Computed values

formula & method & remark & length of the breaking Ru-O bond in the transition state [Å] & r(O···H) of the newly forming bond in the transition structure [Å] & modulus of the imaginary harmonic frequency of the transition structure on a rigid slab [cm-1] & Bader charge on the adsorbate in the transition state (net) [e] & zero-point energy correction to the forward activation energy [eV] \\
\hline
the reaction RuO3(OH)* + H* → RuO3* + H2O* on Ru(0001) & rev-vdW-DF2 & a lower path, on which other bonds change too, may exist & 2.29 & 1.38 & 1215 & -1.47 & -0.09 \\